According to DFT-r2SCAN, the (112) surface of YPt2B2C (I4/mmm) has a work function of 4.34 eV.
At the DFT-r2SCAN level, the (111) surface of WNiB (Cmcm) (no spin) shows a work function of 4.93 eV.
At the DFT-r2SCAN level, the (100) surface plane of NiOsW (Ama2, #40) (spin-paired calculation) shows a work function of 5.03 eV.
According to DFT-r2SCAN, the (110) surface plane of NbOs$_{2}$Zr (Fm$\bar{3}$m, #225) has a work function of 4.33 eV.
At the DFT-r2SCAN level, the (110) surface plane of Cu$_{2}$HfSc (Fm$\bar{3}$m, #225) shows a work function of 3.81 eV.
At the DFT-r2SCAN level, the (110) surface plane of Pt$_{2}$SnY (Fm$\bar{3}$m, #225) shows a work function of 3.48 eV.
At the DFT-r2SCAN level, the (0001) surface of hcp Tc (P63/mmc) shows a work function of 4.67 eV. Measurements on Tc (P63/mmc) find a work function of 4.58 eV (polycrystal).
At the DFT-r2SCAN level, the (101) surface plane of NiPRh (P4/nmm, #129) (spin-paired calculation) shows a work function of 4.74 eV.
According to DFT-r2SCAN, the (111) surface of B2 AuZn (Pm-3m) has a work function of 4.38 eV.
At the DFT-r2SCAN level, the (112) surface plane of Nb$_{2}$Si (I4/mcm, #140) shows a work function of 3.92 eV.
At the DFT-r2SCAN level, the (211) surface plane of SiTa$_{2}$ (I4/mcm, #140) shows a work function of 4.39 eV.
At the DFT-r2SCAN level, the (110) surface plane of AlZr$_{3}$ (Pm$\bar{3}$m, #221) shows a work function of 3.86 eV.
According to DFT-PBE, the (010) surface plane of BaSi (Cmcm, #63) has a work function of 1.64 eV.
At the DFT-r2SCAN level, the (10-10) surface of RhB (P63/mmc) shows a work function of 4.37 eV.
At the DFT-r2SCAN level, the (001) surface plane of Ge$_{2}$Ru$_{2}$Y (I4/mmm, #139) shows a work function of 2.61 eV.
At the DFT-r2SCAN level, the (11$\bar{2}$0) surface plane of Cd$_{2}$Pd$_{3}$Zr (P$\bar{3}$m1, #164) shows a work function of 4.32 eV.